First-principles data

We ran GGA-PBEsol on the A step (close-packed, with a square microfacet) on the (111) surface of NiSi2 (fluorite structure, unreconstructed, terrace ending in a whole Si-Ni-Si layer, one layer high, from the vicinal (223) surface with terraces 15.4 Å wide, lowest-energy edge termination in PBEsol at midway chemical potentials, whose least coordinated atom is Si with 5 neighbours, stoichiometric) (remark: such dipoles came out smaller than the few measured ones) and found that its step dipole per period along the edge (positive values lower the work function) is -0.320 D. When the B step edge (close-packed, triangular microfacet) on the (111) face of CoSi2 (fluorite-type, no reconstruction, one-trilayer-high step from the (221) vicinal surface, 10.8 Å wide terraces with full Si-Co-Si termination, edge termination ranked third in stability by PBEsol at the midpoint of the chemical potential range, minimum coordination number 4 (on Co), Si-deficient by 1 atom per period with respect to the crystal and its terraces) is calculated with LDA on rescaled PBEsol geometries (remark: such dipoles came out smaller than the few measured ones), the step dipole per period along the edge (positive values lower the work function) is 0.399 D. We ran LDA on rescaled PBEsol geometries on the [01-1] step (for a miscut toward (111)) on the (211) surface of Mo (#229) (vicinal model: unreconstructed (533), single-height steps, terrace width = 14.4 Å) (remark: rough, as it depends on the slab's thickness; such dipoles came out smaller than the few measured ones) and found that its step dipole per period along the edge (positive values lower the work function) is 0.105 D. When the step along [010] on the Al-terminated (100) surface of RuAl (#221) (single-height step on vicinal (401) with 11.9 Å wide terraces, no reconstruction, PBEsol lowest-energy edge at midpoint chemical potentials, minimum coordination number 6 at Al, 0.5 extra Al atoms per repeat unit with respect to the bulk and terraces) is calculated with r²SCAN+rVV10 on rescaled PBEsol geometries (remark: such dipoles came out smaller than the few measured ones), the step dipole per period along the edge (positive values lower the work function) is -0.467 D.